Computed values

With HSE06 on r²SCAN geometries, we obtain for Si-doped InGaZnO4 (R3m, 11.1% of Ga sites substituted, 1.4×10²¹ cm⁻³) (periodically doped crystal, Ga and Zn segregated by layer, neutral dopants, cell held at the pristine r2SCAN size and shape, no spin-orbit interaction) (remark: this method missed its lab check) a Burstein–Moss shift of the undoped host at the same electron concentration in the rigid-band approximation of 1.341 eV, an optical effective mass for the same electron doping modeled by a rigid Fermi-level shift in the undoped host of 0.455 m_0 and a rigid-band unscreened plasma energy of the pristine host at equal electron density of 2.03 eV.

Calculations on gaseous WI5 (name: tungsten pentaiodide) with CCSD(T)//ωB97X-D3(BJ) (remark: not checked against measurements; probably a little low, as the bonds to iodine come out too short) yield an E(neutral) − E(anion) with both at the neutral equilibrium geometry of 3.05 eV and a VDE of the anion of 3.44 eV.

With LAK + defect scattering theory, we obtain for Al on the Ni site in Ni5Al3 (Cmmm, no. 65) (the 2a Ni site, with the a axis shorter than b) (remark: not checked against measurements) an orientationally averaged specific residual resistivity (dilute limit) of 22.7 μΩ cm per at.%.

With r²SCAN on HSE06 geometries, we obtain for N on O's site next to Si on Hf's site in monoclinic HfO2 (P21/c) (charge +2, spin 1/2, on the O site with 3 Hf at a mean 2.08 Å, about C1 symmetry) a total spin population on the Hf atoms of 0.00 electrons, a total spin population on the N atoms of 0.73 electrons, a total spin population on the O atoms of 0.27 electrons and a total spin population on the Si atoms of 0.00 electrons.

With DFT-r2SCAN, we obtain for TiN (Fm-3m, no. 225) (sheared along [1-10] on (110) with all other stress components relaxed to a constant 2 GPa hydrostatic tension, stress and strain in excess of their hydrostatic values) (remark: past the first instability in r2SCAN) a ρv² of the slowest elastic wave under 14% shear strain of 86.6 GPa and a ρv² of the slowest elastic wave under 17.5% shear strain of 35.0 GPa.

With rev-vdW-DF2, we obtain for Ta(CO)4 adsorbed on Si-terminated TaSi2(10-12) (remark: the surface itself rearranges) a smallest bond length between Ta of the adsorbate and Si of the surface of 2.59 angstrom, a shortest adsorbate-surface Ta-Ta bond length of 3.09 angstrom, a smallest bond length between C of the adsorbate and Si of the surface of 1.90 angstrom, a smallest bond length between C of the adsorbate and Ta of the surface of 2.18 angstrom, a smallest bond length between O of the adsorbate and Ta of the surface of 2.23 angstrom and a maximum Ta-C bond length within the adsorbate of 2.44 angstrom.

With transition-state theory on rev-vdW-DF2//r²SCAN+rVV10, we obtain for the reaction BuNH2 → C4H10N* + H* (by N-H scission; BuNH2 = butylamine) on bare W(110) surface (supercell area 1.13 nm², p_gas = 10 Pa) (remark: this method missed its lab check on sticking probabilities; with estimated vibrations) a log k (base 10, k in s⁻¹) for the surface reaction from the adsorbed state at 250 °C of 5.1.

Calculations on a Si dangling bond (backed by three Si, a centre of the Pb family) near the interface of SiO2 on strained Si0.75Ge0.25(110), lattice-matched in-plane to Si (0.9 Å into the Si0.75Ge0.25 from interface 1, total charge 0, reaction: Si• + H2 → Si-H + H) with DFT-r2SCAN (remark: one path at one site in one model; the released atom ends up bonded, not free; the products have a lower arrangement; the same calculation in HSE06 missed its lab check) yield a FS energy referenced to the separated reactants, neutral dangling bond and gas-phase H2 of 0.40 eV.